Q: What does GGA-PBE give for AgCl [F4̄3m] (uniaxially strained by +3% along [110])?
A: The density is 4.288 g/cm³, the mean distance to the nearest neighbour is 2.618 Å, the shortest distance from Ag to its first shell of neighbours is 2.618 Å, the longest distance from Ag to its first shell of neighbours is 2.630 Å and the mean transverse strain is -1.371 %.
Experimentally, unstrained AgCl (cerargyrite, Fm-3m) has a density of 5.56 g/cm³ (given as specific gravity).

Task: estimate the GGA-PBE result for Ba₂MgIrO₆ [Fm3̄m] (remark: not the ground state).
Answer: formation energy -2.05 eV per atom

Q: What does PET-OMat-S (machine-learned potential) give for LaIn₂N₃ [P3̄m1]?
A: The shear modulus (Hill average) is 55.35 GPa, the Young's modulus (Hill average) is 146.7 GPa, the elastic constant C11 is 231.4 GPa, the elastic constant C12 is 101.5 GPa, the elastic constant C13 is 87.79 GPa and the elastic constant C33 is 241.1 GPa.

Task: estimate the PBE+D3(BJ) result for Bi2Te3-type In₂Te₃.
Answer: lattice constant a 4.284 Å, lattice constant c 28.29 Å, density 6.784 g/cm³, mean distance to the nearest neighbour 2.950 Å and shortest distance from In to another atom 2.905 Å
Experiment gives it a = 4.27, c = 29.65 Å (tetradymite type, high-pressure phase). Experiment gives In2Te3 (α, ordered-vacancy zincblende type, F-43m) a density of 5.79 g/cm³ (probably mixture of two ordered phases).

Task: estimate the GGA-PBE result for Ba₂BiNbO₆ [P4/mmm] (at the lattice parameters of Sr₂BiNbO₆).
Answer: mean distance to the nearest neighbour 2.246 Å and mean distance from the Ba site to its 12 nearest neighbours 3.022 Å

Q: What does PET-OMat-S+D3(BJ) (machine-learned potential) give for WMo₃S₈ [Pmm2]?
A: The formation energy is -1.00 eV per atom.

Task: estimate the SCAN result for SiSn [Pm3̄m] (remark: doubtful: it includes the strain energy of another functional's geometry).
Answer: energy relative to the P-3m1 structure 460.4 meV/atom

Task: estimate the GGA-PBEsol result for a 2D sheet of TiMoSe₃Te (at the lattice parameters of WMoSe₃Te).
Answer: mean distance to the nearest neighbour 2.544 Å, height between the outermost atoms 3.575 Å and mean distance from the Ti site to its 6 nearest neighbours 2.560 Å